{"compound": "La4N2O3", "space_group": "C2/m", "method": "EV93", "remark": "doubtful", "hole mass (harmonic mean over directions) [m_e]": 1.406}
{"compound": "CdGePAs", "space_group": "#9", "system": "(010)-oriented surface, 8.2 Å thick layer", "method": "N12", "ionization potential [eV]": 4.90}
{"compound": "Nb4Pt5Ge5", "space_group": "#5", "system": "neutral vacant Pt site (7-fold site), 28-atom supercell, elemental reference states", "method": "DFT-LDA", "remark": "doubtful: it includes the strain energy of another functional's geometry", "defect formation energy [eV]": 2.76}
{"compound": "Ta4AlC3 MAX phase", "system": "Ta-site W (3-fold site), W doping level: 3.12%", "method": "GGA-PBEsol", "density of states within about 0.4 eV of the Fermi level [states/eV per atom]": 0.323}